Compound & Space group & System & Theory & Remark & Fermi-contact hyperfine coupling a for silicon-29 [MHz] & b(²⁹Si) (A∥ = a + 2b) [MHz] \\
\hline
4H-SiC & #186 & Re incorporated on the Si sublattice, 4H polytype, charge +2, spin 1/2, on the quasi-cubic site of Si, about C1 symmetry, nucleus: Si with 4 C at 1.86 to 1.92 Å, 3.15 Å from the atom with the most spin, mean of 2 alike & PBEsol on HSE06 geometries & the isotropic part lacks core polarization & -25.6 & -2.69 \\
diamond cubic Si & Fd-3m & B on Si's site next to interstitial Ni, charge 0, spin 1/2, about Cs symmetry, nucleus: Si with 4 Si at 2.36 to 2.38 Å, 2.93 Å from the atom with the most spin, mean of 2 alike & DD-PBE0 on HSE06 geometries & another electronic state than HSE06's; the isotropic part lacks core polarization & 1.63 & 0.33 \\